HSE06 gives a C dangling bond (backed by three Si, a C adatom over a second-layer C) near the interface of SiO2 on the polar faces of 4H-SiC (model 2) (in a-SiO2 0.4 Å from interface 1, the Si-face 4H-SiC(0001)/a-SiO2 interface) (remark: one site in one model; one charge is only metastable; this method missed its lab check) a vertical (-1 → 0) level relative to the valence band maximum of 4H-SiC of 2.57 eV, a Franck-Condon shift in the final state of the -1 → 0 charge transition of 0.80 eV and a mass-weighted displacement ΔQ between charge states 0 and -1 of 1.3 amu^½ Å.